According to hybrid DFT (HSE06), a hafnium substitutional on scandium (Hf_Sc) (14-fold site) in Sc3VRu4 (P4/mmm, #123) (1 in every 12 substituted) has a substitution energy E_sub of -0.61 eV.
At the GAM level, CsTl4I5 (Immm, #71) (remark: doubtful) shows a directional harmonic mean hole mass ⟨1/m_h*⟩⁻¹ of 0.745 m₀.
At the PET-OMat-S (machine-learned potential) level, neutral hydrogen at an interstitial site (H_i) in In5Al2PAs6 (Imm2, #44) (28-atom cell, chemical potentials of the pure elements) shows a formation energy of 1.15 eV.
At the MS0 level, SrV2O6 (C2/m, #12) shows a directional harmonic mean hole mass ⟨1/m_h*⟩⁻¹ of 1.640 m₀.
According to DFT-PBEsol, Mg8Au3Bi2 (Cmmm, #65) has a D(E) averaged from about 0.4 eV below to about 0.4 eV above E_F of 0.271 states/eV per atom.
According to DFT (r2SCAN), Pt substituting for Ir in IrSn2 (Fm-3m) (1 in 8) has a D(E) averaged from about 0.4 eV below to about 0.4 eV above E_F of 0.389 states/eV per atom.
According to DFT-PBEsol, a vanadium substitutional on tantalum in AlB2-type TaB2 (1 in every 8 substituted) has a substitution energy E_sub of -0.19 eV.
At the DFT (r2SCAN) level, YSeF(11-20) (P63/mmc, #194) (5.9-Å-thick slab) shows an E_vac − E_VBM of 5.92 eV.